Simulation summary

Compound	Symmetry	expt.	Theory	r2SCAN gap without SOC [eV]
CdPRb	P6₃/mmc	-	r2SCAN	0.70
zinc tantalate	Imm2	ZnTa2O6 (Pbcn): band gap = 4.36 eV	r2SCAN	3.40
Sc2Te3	C2/c	-	r2SCAN	0.19
AlCl₆Cs₂Rb	Fm3̄m	-	r2SCAN	5.60
O₅SeW	Cc	-	r2SCAN	2.78
KLi₂S₆Sb₃	C2/m	-	r2SCAN	0.77
LaMnN₄Sr	P2₁/m	-	r2SCAN	1.40
C₂H₈ONI	P1̄	-	r2SCAN	4.71
FPSi	P3m1	-	r2SCAN	2.78
K2CaMgBi2	P-4m2	-	r2SCAN	1.15
Fe₂SSe₃	Pm	-	r2SCAN	0.82
Li2AgLaCl6	R3	-	r2SCAN	3.87
C₉H₁₁ClFNPd	P1̄	-	r2SCAN	3.02
N₃NbSr₃	P6₃/m	-	r2SCAN	1.09
TlLuS2	R-3m	-	r2SCAN	1.44
Cu₁₅Nb₂S₂₀V₃	P4̄2m	-	r2SCAN	1.21
tricalcium diborate	R3̄c	-	r2SCAN	5.67
Be₃Cd₄O₁₂SeSi₃	P4̄3n	-	r2SCAN	3.49
Bi₂MgNa₂Zn	Ibam	-	r2SCAN	0.43
Ca₇N₆Ru	Pbcn	-	r2SCAN	0.48
BiFrTe₂	R3̄m	-	r2SCAN	1.33
Ge₂Se₃Sn	P3m1	-	r2SCAN	0.38
Ga₃Ir	P4₂/mnm	-	r2SCAN	0.19
AsLi₂Rb	Pmmn	-	r2SCAN	1.11
As₂Se₂Te	C2/m	As2Se2Te (amorphous): optical gap = 1.01 eV (optical absorption edge)	r2SCAN	0.73
rubidium aluminium sulfate	C2/m	-	r2SCAN	6.55
O₂RaZn	P3₁21	-	r2SCAN	2.37
Br₈Mg₃Zn	R3̄m	-	r2SCAN	3.83
CaCl₄InK	I4mm	-	r2SCAN	3.84
CsKHfSe3	C2/c	-	r2SCAN	2.13
Lu2TiO5	Pnma	-	r2SCAN	3.41
Cs2BiWO4(PO4)	Ibca	-	r2SCAN	4.40